Simulation summary

Within r²SCAN, an O atom (bonded to 1 In, 1 Ga and 1 Zn; 3.68 Å from the defect) at an O vacancy (charge +2; the missing O was bonded to 1 In, 1 Ga and 2 Zn; nearest metals Zn at 1.8 Å, Zn at 1.8 Å, Ga at 2.7 Å, In at 3.0 Å and Zn at 3.0 Å) in a-InGaZnO₄ cooled at a rate of 3 × 10¹² K/s (remark: such values missed their lab check; a learned potential made the glass; includes a lasting rearrangement of the glass) is found to have a C_Q(¹⁷O) of 2.22 MHz and a quadrupolar asymmetry of 0.82.